First-principles data

crystal & symmetry & system & method & electron affinity [eV] \\
\hline
two-layer pseudowollastonite (CaSiO3) & C2/c, monoclinic & (10-1)-oriented surface, terminated by O over Ca, from the bulk band edges & HSE06 hybrid DFT & 1.99 \\